When K2Cu2SSe (Amm2, #38) is calculated with HISS+SOC, the theoretical band gap is 2.96 eV.
When NiCu2In4 (R-3m, #166) (ε_biax = +3% in the (0001) plane, all other strains zero) is calculated with AM05, the theoretical band gap is 0.00 eV.
We ran hybrid DFT (HSE06) on MgWN2 (P63mc) and found that its theoretical band gap is 0.71 eV.
When Sr3W2O9 (R-3m, #166) is calculated with DD-RSH-CAM, the theoretical band gap is 5.26 eV.